DFT results

α-PbO2-type TiO2 with 2 W for Ti and 1 Ti vacancy in 16 formula units, lowest arrangement found, stress-free, space group C2 | r²SCAN+rVV10 (remark: not checked against measurements; the α-PbO2-type cell's phonons weren't tested) | mean bond distance around Ti 1.936 Å | effective CN of Ti atoms 5.4 | mean bond distance around W 1.879 Å | effective CN of W atoms 5.2